With r2SCAN+rVV10, we obtain for monoclinic CaMg3CdTe5 (No. 4) a total magnetic moment per atom of 0.0 μB/atom.
With r2SCAN+U, we obtain for orthorhombic sodium bismuth titanate (NaBiTi2O6) (No. 26) a total magnetic moment per atom of 0.0 μB/atom.
Calculations on orthorhombic Rb4BaCaH8 (No. 53) with r2SCAN yield a total magnetic moment per atom of 0.0 μB/atom.
Calculations on tetragonal Ru2Rh2Al3Sn2 (No. 139) with r2SCAN yield a total magnetic moment per atom of 0.0 μB/atom.
Calculations on Zr2TiVN4 (R-3m) with r2SCAN yield a total magnetic moment per atom of 0.0 μB/atom.
With r2SCAN, we obtain for trigonal ZrGe2O6 (No. 162) a total magnetic moment per atom of 0.0 μB/atom.
Calculations on monoclinic Sr2HfTaO6 (No. 14) with r2SCAN yield a total magnetic moment per atom of 0.0 μB/atom.
With r2SCAN, we obtain for orthorhombic Hf2SbN2 (No. 70) a total magnetic moment per atom of 0.0 μB/atom.
Calculations on tetragonal MnFeSn4 (No. 83) with r2SCAN yield a total magnetic moment per atom of 0.0 μB/atom.
With r2SCAN+rVV10, we obtain for orthorhombic terbium(III) selenide (Tb2Se3) (No. 70) (remark: 4f moments left out) a total magnetic moment per atom of 0.0 μB/atom.
With r2SCAN, we obtain for orthorhombic AuTaWO6 (No. 20) a total magnetic moment per atom of 0.0 μB/atom.
With r2SCAN, we obtain for hexagonal BaPtGe (No. 187) a total magnetic moment per atom of 0.1 μB/atom.
With r2SCAN+rVV10, we obtain for trigonal YBiAsCl3 (No. 147) a total magnetic moment per atom of 0.0 μB/atom.
Calculations on monoclinic MoFe7As16 (No. 10) with r2SCAN (remark: the magnetic order is undecided) yield a total magnetic moment per atom of 0.0 μB/atom.
Calculations on rhombohedral SnSi2N4 (No. 148) with HSE06 yield a total magnetic moment per atom of 0.0 μB/atom.
With r2SCAN+rVV10, we obtain for tetragonal Tl2CaCdF6 (No. 123) a total magnetic moment per atom of 0.0 μB/atom.